First-principles data

Au5CuSn6 (space group P-3m1, #164) by MS2 => volume 21.4 Å³/atom
rock-salt RbI (space group Fm-3m, #225), pressurized to 4.5 GPa by DFT-r2SCAN => theoretical smallest direct gap 5.047 eV; vs experimental value: RbI (Fm-3m) at ambient pressure: band gap = 6.37 eV